formula; space group; case; functional; remark; result
W3TiC4; Amm2; -; r2SCAN; -; "ρ_calc 12.84 g/cc; mean NN distance 2.176 Å; unit cell dimension a 2.925 Å; b lattice parameter 5.628 Å; c 10.18 Å; mean distance between the titanium site and the 6 closest atoms 2.228 Å"
MnCo2S4; P-1; -; SevenNet-0 (machine-learned potential); not the ground state; Debye temperature ΘD from the average sound velocity 369.3 K
Sr6Bi3IBr2; C2/m; -; HSE06; -; "shortest Sr–neighbor distance in the first coordination shell 3.258 Å; longest Sr–X distance (X = first-shell neighbor) 3.567 Å"
Rb2AsF5; I4mm; on the lattice of Cs2AsF5; PBEsol; without LO-TO splitting; ω_max(Γ) 594 cm-1
MgMnPt2; Pmmm; uniaxial ε_[110] = +2.25%, ε⊥ = 0; r2SCAN; -; "electronic density of states near the Fermi level (within about 0.4 eV) 0.282 states/eV per atom; Γ-point frequency of the computational cell's topmost phonon branch 293.5 cm-1; max. atomic spin moment ms 4.245 μB; total energy per atom referenced to zero strain 5.448 meV/atom; stress along the uniaxial loading direction (positive for tension) 4.961 GPa"
CrMn2Ga; Fm-3m; +1.2% biaxial strain parallel to (001); PBEsol; doubtful; calculated band gap 0.00 eV
Mg2HfO4; C2/m; -1.5% biaxial strain parallel to (100); HSE06+BSE; -; "Eb^exc of the direct-exciton ground state 0.587 eV; energy of the first bright exciton 5.037 eV; n at 589 nm including e–h interaction 1.894"
Ba2SbAsO7; Imma; -; PBEsol; -; "orientationally averaged effective hole mass (harmonic average) 1.369 m_e; GH 77.39 GPa; E_Hill 195.2 GPa; Γ-point frequency of the computational cell's topmost phonon branch 729.4 cm-1; Poisson's ratio from the Hill-averaged bulk and shear moduli 0.261; longitudinal sound speed in the polycrystalline material 6.127 km s⁻¹"
Y3Ir2Pd; P4/mmm; -; MS-PBEl; doubtful; electronic density of states near the Fermi level (within about 0.2 eV) 0.479 states/eV per atom
Li3YP2; P-3m1; -; PET-OMAD-S (machine-learned potential); -; ΔHf -1.05 eV per atom
KRhTe2; P-3m1; -; MACE-MPA-0 (machine-learned potential); -; ΔHf -0.63 eV per atom
ZrHf2SSe5; P3m1; -; HSE06+D3(BJ); -; calculated band gap 0.80 eV